First-principles data

Crystal, Symmetry, Functional, Average electron effective mass [m_e]
C₁₆H₁₇NO, "P2₁, no. 4", r²SCAN+rVV10, 6.20